First-principles data

Crystal	Space group	Case	Theory	Remark	Result
oxygen vacancy in amorphous indium–silicon–zinc oxide (In:Si:Zn atomic ratio 3:1:2)	-	-	HSE06	a learned potential made the glass; not checked against measurements	standard deviation over sites of the lowest single-hop barrier (charge +2, the vacancy moves) 0.37 eV
bare tetragonal SrTiO3(001), SrO-ended	-	ordered monolayer of the amine C12H27N (R-NH2 → RNH2*, R = dodecyl), 3.3 molecules per nm², 1 per cell	BEEF-vdW on rev-vdW-DF2 geometries	not checked against measurements	reaction energy per molecule (from the uncoated surface and the gas, negative if favourable) -1.28 eV
amorphous In-Zn oxide (In:Zn = 2:1)	-	In atom (bonded to 6 O at 2.12 to 2.42 Å), defect-free, quenched sample 8	r²SCAN with semicore states	such values missed their lab check, which had only other elements; a learned potential made the glass	quadrupole coupling C_Q of ¹¹⁵In 119 MHz
InAlP2	#115	interstitial silicon (Si_i)	r²SCAN with HSE06 band edges	a lower state may be missing; a charge may not be stable	lowest stable charge -2 e
α-Al2O3	#167	yttrium–yttrium complex (Y_Al–Y_Al), charge 0	r²SCAN	-	Bader charge of O (one atom 1.2 Å from the defect's centre) -1.54 e; Bader charge of O (one atom 1.9 Å from the defect's centre) -1.61 e; Bader charge of O (one atom 2.1 Å from the defect's centre) -1.63 e; Bader charge of Al (one atom 2.4 Å from the defect's centre) 2.51 e; Bader charge of O (one atom 2.6 Å from the defect's centre) -1.60 e; Bader charge of O (mean over 3 atoms 2.9 Å from the defect's centre) -1.61 e
amorphous multicomponent oxide with In, Ga and Zn cations in a mole ratio of 1:1:2	-	Zn atom (bonded to 4 O; 4.00 Å from the defect) at an O vacancy holding two H (charge +2; as one H on metal and a hydroxyl; the missing O was bonded to 2 In and 2 Zn; nearest metals Zn at 1.9 Å, In at 2.2 Å, In at 2.5 Å, Zn at 2.6 Å and Ga at 3.3 Å)	r²SCAN	such values missed their lab check; a learned potential made the glass	quadrupole coupling C_Q of ⁶⁷Zn 45.6 MHz; field-gradient asymmetry η 0.11
zinc blende ZnO with Ca on 16.7% of the cation sites	-	stress-free, one quasi-random Zn40Ca8O48 cell	r²SCAN+rVV10	-	effective coordination number of Zn 4.0; mean bond length of Zn 1.973 Å; effective coordination number of Ca 4.0; mean bond length of Ca 2.202 Å; effective coordination number of O 3.8; mean bond length of O 1.994 Å
(0001)-oriented β-Si3N4 with 6.0 NH2 and 6.0 NH surface species per nm²	-	band of the antisymmetric Si-C stretch of CH3 bonded to Si (mixed with the rock of CH3 bonded to Si; skeletal bend at Si bonded to two C and two N; the higher in wavenumber of 2 such; one mode per cell) at the reacting site after the step N-H* + SiMe3(NMe2) → N-SiMe2(NMe2)* + CH4, 1.5 nm² cell	PBEsol	not checked against measurements; the product may have lower forms	infrared intensity (per cell, field normal to the surface) 11 km/mol
Al(CH3)2 adsorbed on Al-terminated Al3Ti(110) precovered with 15.0 F per nm²	-	1.4 nm² cell	optB88-vdW//rev-vdW-DF2	the same calculation in rev-vdW-DF2 missed its lab check on clean surfaces; the surface itself rearranges; the layer has a lower arrangement that the search missed; may include a further rebuilding of the surface	formation energy (against Al(s), CH4(g) and H2(g)) -0.31 eV
the reaction WCl6(g) + 6 Zn(C2H5)2(g) → W(s) + 6 Zn(C2H5)Cl(g) + 6 C2H4(g) + 3 H2(g)	-	-	ωB97M-V with measured sublimation enthalpies	this method missed its lab check	reaction enthalpy at 298 K -2.09 eV
baddeleyite (ZrO2)	-	yttrium–tantalum complex (Y_Zr–Ta_Zr), charge -1, spin 1/2, about C1 symmetry, nucleus: Zr with 7 O at 2.07 to 2.26 Å, 3.46 Å from the atom with the most spin	r²SCAN on HSE06 geometries	not checked against measurements	quadrupole coupling eQVzz/h of ⁹¹Zr -20.8 MHz
SiF4 + CH3CH2OH → SiF3OCH2CH3 + HF (gas-phase protonolysis)	-	-	PW6B95-D3(BJ)//ωB97X-D3(BJ)	the same calculation in ωB97M-V missed its lab check on activation energies	activation enthalpy at 298 K (from separated reactants, singlet path) 69.2 kJ/mol
amorphous indium gallium oxide with an atomic In:Ga ratio of 1:5	-	O atom (bonded to 3 Ga; 2.81 Å from the defect) at an O vacancy holding two H (charge +2; as one H on metal and a hydroxyl; the missing O was bonded to 3 Ga; nearest metals Ga at 1.9 Å, Ga at 1.9 Å, Ga at 3.1 Å, Ga at 3.8 Å and Ga at 3.9 Å)	r²SCAN	not checked against measurements; a learned potential made the glass; without the cell's charged background, about 0.2 eV higher per unit of positive charge; with the core hole its sign may differ	initial-state O 1s binding-energy shift (relative to its element's mean in the defect-free film) 0.60 eV; initial-state O 1s binding-energy shift (relative to the same atom without the defect) 0.13 eV
amorphous In-Zn oxide (In:Zn = 1:3)	-	O atom (bonded to 1 In and 3 Zn; 3.37 Å from the defect) at interstitial H (charge -1; as a hydroxyl; nearest metals Zn at 2.4 Å, Zn at 2.4 Å, Zn at 2.7 Å, Zn at 2.8 Å and Zn at 2.9 Å)	r²SCAN	such values missed their lab check; a learned potential made the glass; it may ionize in a larger cell; metals trap two of the electrons, and in HSE06 such forms are almost never as stable as charge +1; includes a lasting rearrangement of the glass	quadrupole coupling C_Q of ¹⁷O -2.99 MHz; field-gradient asymmetry η 0.58
C on Ga's site with added H near the interface of Al2O3 on cation-terminated In0.5Ga0.5As(001)	-	2.9 Å into the In0.5Ga0.5As from interface 1, the upper cation-terminated (001) face of In0.5Ga0.5As against Al2O3	HSE06	one site in one model; one charge is only metastable; includes a wider rearrangement of the stack; the defect moves or rebonds away from this site; this method missed its lab check	transition level above valence band of In0.5Ga0.5As (+1/0) -0.44 eV; transition level above valence band of In0.5Ga0.5As (0/-1) 1.95 eV; transition level above valence band of In0.5Ga0.5As (0/-2) 1.32 eV
monoclinic HfO2	#14	titanium–scandium complex (Ti_Hf–Sc_Hf), charge 0, spin 1/2, about C1 symmetry, nucleus: O with 2 Hf at 2.15 to 2.23 Å and 1 Sc at 2.19 Å, with the most spin	r²SCAN on HSE06 geometries	a lower, rearranged state exists	quadrupole coupling eQVzz/h of ¹⁷O -11.5 MHz; net spin on the atom (in its Voronoi cell) 0.670 electrons
zinc-blende ZnS	F-43m	Si migration by the vacancy mechanism, path: the lowest for long-range travel, on Zn's site, paired with a vacancy of Zn, charge 0	PBEsol	not checked against measurements	lowest principal value of the saddle's elastic dipole less the ground state's orientation average (positive if it expands the crystal) -7.2 eV; middle principal value of the saddle's elastic dipole less the ground state's orientation average (positive if it expands the crystal) -1.6 eV; highest principal value of the saddle's elastic dipole less the ground state's orientation average (positive if it expands the crystal) 2.7 eV
F transfer from adsorbed SiFI3 to the Si/Ti-terminated C54-TiSi2(131) surface (unit cell with a < b < c) to give SiI3* and F*	-	-	RPBE//rev-vdW-DF2	an adsorbate has partly split; close to its periodic image, so may depend on the cell's size; the path may rise further; it probably has a faster way to split; only an estimate, as no saddle converged	activation barrier from the adsorbed reactant 0.68 eV
amorphous indium gallium oxide with an atomic In:Ga ratio of 2:1	-	In atom (bonded to 5 O; to 6 O without the defect; 3.58 Å from the defect) at an O vacancy (charge 0; the missing O was bonded to 2 In and 1 Ga; nearest metals In at 1.7 Å, In at 1.9 Å, Ga at 2.0 Å, In at 3.6 Å and In at 3.8 Å)	r²SCAN	not checked against measurements; a learned potential made the glass; with the core hole its sign may differ	initial-state In 1s binding-energy shift (relative to its element's mean in the defect-free film) -0.44 eV; initial-state In 1s binding-energy shift (relative to the same atom without the defect) -0.23 eV
NiSi2	Fm-3m	La migration by the vacancy mechanism, on Si's site, paired with a vacancy of Si	PBEsol on r²SCAN geometries	not checked against measurements	solute-vacancy binding energy (positive if they attract) 2.88 eV
zinc-blende GaAs	-	interstitial cobalt (Co_i), charge +1, spin 1, about Td symmetry, nucleus: Ga with 4 As at 2.41 to 2.49 Å and 1 Co at 2.57 Å, 2.57 Å from the atom with the most spin, mean of 4 alike	DD-PBE0 on HSE06 geometries	-	net spin on the atom (in its Voronoi cell) 0.002 electrons
SiH3CH3 on Co/Si-terminated CoSi(100) with 6.8 preadsorbed CH3 per nm²	-	1.17 nm² cell	RPBE//rev-vdW-DF2	the same calculation in rev-vdW-DF2 missed its lab check on clean surfaces	adsorption energy (negative if bound) 0.67 eV
Pca2₁ HfO2 with 3.12% Sc on cation sites and 1.56% H on anion sites	-	stress-free, one quasi-random Hf31ScO63H cell, lowest unconstrained path found for polarization reversal in 32 formula units	PBEsol	not checked against measurements	switching barrier 58.4 meV per formula unit
gaseous LiI	-	name: lithium iodide	binary-encounter-Bethe (BEB) theory on G0W0 levels//ωB97X-D3(BJ)	not checked against measurements	total electron-impact ionization cross section at 70 eV 8.79 Å²; total electron-impact ionization cross section at 100 eV 7.75 Å²; total electron-impact ionization cross section at 200 eV 5.38 Å²; total electron-impact ionization cross section at 500 eV 2.87 Å²; total electron-impact ionization cross section at 1000 eV 1.67 Å²
interstitial O near the interface of nitrided SiO2 on Si(110)	-	1.9 Å into the Si from interface 1, bonded to 2 Si at charge 0	HSE06	one site in one model; shallow levels aren't counted	stable charge across the gap of Si 0.00 e
wurtzite GaN	#186	vacancy–beryllium complex (Vac_Ga–Be_Ga), charge -1, spin 3/2, about C1 symmetry, nucleus: Ga with 4 N at 1.93 to 1.95 Å, 3.93 Å from the atom with the most spin	HSE06	-	net spin on the atom (in its Voronoi cell) -0.003 electrons; net s spin on the atom (in its PAW sphere) -0.005 electrons; net p spin on the atom (in its PAW sphere) -0.011 electrons; net d spin on the atom (in its PAW sphere) 0.010 electrons
clean Co(0001)	-	I atom (bonded to Hf, and to 3 Co of the surface) of intact adsorbed HfI4, coverage 1.19 per nm²	r²SCAN ΔSCF on r²SCAN+rVV10 geometries	not checked against measurements	core-level I 3d5/2 binding-energy shift (relative to I bonded to Hf in gaseous HfI4, after adding the adsorbate-free surface's work function) -1.27 eV; initial-state part of the I 3d5/2 shift (relative to I bonded to Hf in gaseous HfI4, after adding the adsorbate-free surface's work function) 1.15 eV; final-state (screening) part of the I 3d5/2 shift (relative to I bonded to Hf in gaseous HfI4, after adding the adsorbate-free surface's work function) -2.42 eV
monoclinic Ga2O3	-	rhodium-on-gallium substitution (Rh_Ga), on the Ga site with 6 O neighbours at a mean 2.00 Å, net spin 2 μB at charge +2 and 1 μB at charge +1	HISS	such values missed their lab check	relaxation energy (charge +2, from the geometry of charge +1) 0.78 eV; Huang Rhys factor (charge +2, from the geometry of charge +1) 16; effective phonon energy (charge +2, along the +2/+1 configuration coordinate) 40 meV; relaxation energy (charge +1, from the geometry of charge +2) 0.84 eV; Huang Rhys factor (charge +1, from the geometry of charge +2) 16; effective phonon energy (charge +1, along the +2/+1 configuration coordinate) 43 meV
amorphous InGaZnO4 (cooled at 3 K/ps)	-	O atom (bonded to 1 In and 2 Ga; to 1 In, 2 Ga and 1 Zn without the defect; 2.75 Å from the defect) at interstitial H (charge +1; as a hydroxyl; nearest metals Ga at 2.3 Å, Ga at 2.6 Å, In at 2.8 Å, Zn at 2.9 Å and In at 3.0 Å)	HSE06 on r²SCAN geometries	such values missed their lab check; a learned potential made the glass; includes a lasting rearrangement of the glass; the sign means little, as η is near 1	quadrupole coupling C_Q of ¹⁷O 4.50 MHz
CHOH* on Al/Cu-terminated θ-CuAl2(101)	-	-	optB88-vdW//rev-vdW-DF2	the same calculation in rev-vdW-DF2 missed its lab check	formation energy (against CH4(g), H2O(g) and H2(g)) 1.74 eV
amorphous multicomponent oxide with In, Ga and Zn cations in a mole ratio of 2:1:3	-	O atom (bonded to 2 In and 2 Zn; 2.44 Å from the defect) at an O vacancy with one H 2.6 Å away (charge -1; as H on metal; the missing O was bonded to 3 In and 1 Zn; the metals nearest to the vacant site are In at 1.8 Å, Zn at 2.3 Å, In at 2.3 Å, In at 2.6 Å and Zn at 2.8 Å)	LAK on r²SCAN geometries	such values missed their lab check; a learned potential made the glass; it may ionize in a larger cell; metals trap two of the electrons, and in HSE06 such forms are almost never as stable as charge +1	quadrupole coupling C_Q of ¹⁷O 2.88 MHz
dissociation of [Mn(C5H7O2)(H2O)4]⁺ into [Mn(C5H7O2)(OH)(H2O)3] and H⁺ in aqueous solution	-	ligand, in any protonation state: acetylacetonate	r²SCAN-D4/SMD//B3LYP-D4 with 12 explicit outer waters	the same calculation in ωB97M-V/SMD missed its lab check; the method's mean absolute error on like measurements is 2.6 log units	pKa at 25 °C 7.2